## TiP in P63/mmc, no spin
r²SCAN results
bulk modulus: 146 GPa

## rock-salt cerium nitride
GGA-PBE results
density: 7.93 g/cm³
energy above competing phases: -288 meV/atom
cohesive energy: 6.29 eV/atom
states at Fermi level: 1.24 per eV per atom
expt.: density = 8.09 g/cm³ (cubic, theoretical density), cohesive energy = 293 kcal/mol (six-coordinate structure)